| crystal | space group | case | method | density of states within about 0.4 eV of the Fermi level [states/eV per atom] |
|---|---|---|---|---|
| AuBa2Te2F2 | P-4m2 | neutral fluorine vacancy (site 1 of 2), supercell of 28 atoms | DFT-HSE06 | 0.374 |